First-principles data

compound; space group; system; measured; functional; calculated minimum direct energy gap [eV]
In₂Al₃NP₄; Cm; +1% biaxial strain in the (010) plane; -; HSE06@PBE; 1.312
InGaO₃ (indium gallium oxide); Cm; +1.5% uniaxial strain along [010]; unstrained InGaO3 (β-Ga2O3 type, C2/m): band gap 3.3 eV (approximate); HSE06@PBE; 2.851
BaAg₂Se₂ (barium silver selenide); I4/mmm; -; -; r2SCAN; 1.277
wurtzite cadmium(II) selenide; -; at 4 GPa; CdSe (hexagonal, P63mc) at ambient pressure: band gap 1.74 eV; r2SCAN0; 2.853